DFT results

Compound	Case	Functional	Remark	Result
a stack of α-In2Se3-type In2S3 (fourfold side up), α-In2Se3-type In2S3 (fourfold side down) and α-In2Se3-type In2S3 (fourfold side down) (bottom to top) in AcBbA BcCaB CaAbC stacking	sites lettered from the bottom, anions in capitals	rev-vdW-DF2 with spin-orbit coupling	not checked against measurements; rough, as the gap is nearly or fully closed	layer-projected weight of the conduction band minimum (CBM) on layer 2 from the bottom 7 %; layer-projected weight of the conduction band minimum (CBM) on layer 3 from the bottom 88 %
gaseous [InF3]2	name: indium trifluoride dimer	binary-encounter-Bethe (BEB) theory on Hartree-Fock orbitals with an ωB97M-V threshold	not checked against measurements; its ionization threshold is unsure	electron-impact total ionization cross section (TICS) at 200 eV 11.4 Å²; electron-impact total ionization cross section (TICS) at 500 eV 7.92 Å²; electron-impact total ionization cross section (TICS) at 1000 eV 5.15 Å²
isolated neutral Ni–Ni atom pair	screened-to-unscreened ratio of the internuclear potential, for the lowest state found	scalar-relativistic r²SCAN	not checked against measurements	Coulomb screening factor for atoms 2 Å apart -0.000363
reaction TiCpCl3* + SiH3* → TiCpCl2* + SiH3Cl* on Si-terminated TiSi(210) (axes b < c < a)	-	harmonic transition-state theory on optB88-vdW//rev-vdW-DF2	the same calculation in rev-vdW-DF2 missed its lab check on barriers	log10 of the forward rate constant in site⁻¹ s⁻¹ at 200 °C and unit coverages 9.6; log10 of the forward rate constant in site⁻¹ s⁻¹ at 300 °C and unit coverages 10.1; log10 of the forward rate constant in site⁻¹ s⁻¹ at 400 °C and unit coverages 10.4; log10 of the backward rate constant in site⁻¹ s⁻¹ at 300 °C and unit coverages 8.7
amorphous Ga-Zn oxide (Ga:Zn = 1:2)	Zn atom (bonded to 4 O; 2.97 Å from the defect) at an O vacancy (charge +2; the missing O was bonded to 4 Zn; nearest metals Zn at 2.2 Å, Zn at 2.6 Å, Zn at 3.0 Å, Ga at 3.1 Å and Zn at 3.2 Å)	r2SCAN meta-GGA	not checked against measurements; a learned potential made the glass; without the cell's charged background, about 0.2 eV higher per unit of positive charge; with the core hole its sign may differ	initial-state Zn 1s binding energy relative to the average for zinc in the defect-free film 0.11 eV; initial-state Zn 1s core-level shift (CLS) from the same atom's binding energy in the pristine structure 0.25 eV
substrate-free HfO2 film 6 cation layers thick, cut parallel to the (010) plane of the monoclinic P21/c crystal	+3% equibiaxial strain, adsorbate-free	HSE06 on r²SCAN+rVV10 geometries	not checked against measurements; the k-mesh can miss a band edge	χ (bulk CBM, two-surface average) 3.22 eV
BO adsorbate on the Ni/Si-terminated NiSi(111) facet	-	r²SCAN+rVV10//rev-vdW-DF2	the same calculation in rev-vdW-DF2 missed its lab check	formation energy relative to BH3(g), H2O(g) and H2(g) -2.39 eV
InGaZnO4 quenched into the amorphous state at 3 K ps⁻¹	In atom (bonded to 4 O at 2.02 to 2.18 Å), pristine structure from quench run 2	r²SCAN with semicore states	such values missed their lab check, which had only other elements; a learned potential made the glass	C_Q(¹¹⁵In) -437 MHz
hydrogen interstitial defect in a-In-Ga-O, In/Ga = 1/2	q = -1, H–Ga = 1.63 Å, H–In = 1.87 Å, nearest O at 2.48 Å from H	r2SCAN meta-GGA	a learned potential made the glass; this method's wavenumbers just missed their lab check	highest harmonic vibrational frequency of H 1840 cm⁻¹; Bader charge on H -0.45 e
clean CoSi2(111) with the surface stacking sequence Si/Co/Si	surface Si atom (bonded to 3 Co and 3 Si, and to N of the adsorbate; 0.1 Å below the adsorbate-free surface's top heavy atom) beside intact adsorbed NH2, coverage 0.91 × 10¹⁴ cm⁻²	r²SCAN+rVV10	-	minimum bond distance r_min(Si–Co) 2.22 Å; distance from Si to its farthest bonded Co neighbor 2.34 Å; shortest Si-Si bond distance 2.55 Å; largest bonded Si–Si distance 2.60 Å; bond length between surface Si and adsorbate N 1.77 Å
Cu2O(100) with bridging OH at an areal density of 5.6/nm², standing in for copper's native oxide	reaction C5H7O2* + H2O → Hacac + OH* at a full inhibitor layer of acetylacetone (enol) (bound by Hacac + OH* → C5H7O2* + H2O; 2.8 per nm²), simulation cell cross-section 1.43 nm²	rev-vdW-DF2//r²SCAN+rVV10	r2SCAN+rVV10 missed its lab check on layers' densities and losses	ΔE, separated reactants → adsorbed products -0.41 eV; overall reaction energy, separated reactants to separated products 0.22 eV; desorption energy of the gaseous by-product 0.64 eV
Si0.5Ge0.5(100)-2×1 capped with one F per dimer atom	etch step (*Si)2GeF2 + F(g) → (*Si)GeF3 + *Si• (F• breaking the Ge-Si back bond, from the Ge side; once the site has reacted with 1 F2), reactant-state bonds at one Ge centre: r(Ge–F) = 1.72/1.77 Å, r(Ge–Si) = 2.39/2.40 Å, cell area = 1.22 nm²	r²SCAN+rVV10	this method missed its lab check on barriers; a barrierless path may exist; a lower path may exist; its electronic state is in doubt; one random arrangement of the alloy; semilocal DFT tends to lower or remove radicals' barriers; the etchant has already bound at the start; the path was followed in a higher electronic state; the saddle may be that of another motion	activation barrier from the start of the path 0.44 eV